[GGA-PBEsol] ordered AlIn0.5Ga0.5O3 (space group P-6m2), constrained to the Sc2InGaO6 lattice: average electron effective mass = 0.20 m_0
[vdW-DF-C09] CdMnSSe (space group P3m1), spins antiparallel between neighbouring (10-10) planes: maximum atom-resolved spin moment = 4.346 Bohr magnetons
[r²SCAN] Br6Li3Y (space group Fm-3m): density = 3.113 g/cm3, average distance from each atom to its closest neighbor = 2.889 Å, unit-cell edge length a = 10.79 Å, mean radius of the first coordination shell around the lithium site = 3.582 Å
[GGA-PBE] CoNiSe2 (space group P-3m1), ε_biax = +1% in the (0001) plane: DOS within ~0.2 eV of EF = 0.932 states/eV per atom, ⟨vF⟩ = 3.045 10⁵ m/s, E(ε) − E(0) = 1.620 meV atom⁻¹, avg. in-plane stress (+ = tension) = 1.862 GPa
[PET-MAD-S 1.6+D3(BJ) (machine-learned potential)] marcasite FeS2, +1.6% [001] uniaxial strain, lateral dimensions fixed: E(ε) − E(0) = 3.264 meV atom⁻¹, longitudinal stress in uniaxial tension (+) or compression (−) = 4.842 GPa
[r²SCAN] AlC2Hf3 MAX phase: bulk modulus B0 = 164 GPa
[GGA-PBEsol] ordered Sn0.25Ge0.25Si0.5O2 (space group Pmmm), +0.8% strain applied along the [010] axis: average electron effective mass = 0.29 m_0
[LDA] ordered W0.5Mo0.5STe (space group P-6m2), strained +0.75% in shear between [11-20] and [0001]: E(ε) − E(0) = 0.097 meV atom⁻¹, shear stress σs = 0.199 GPa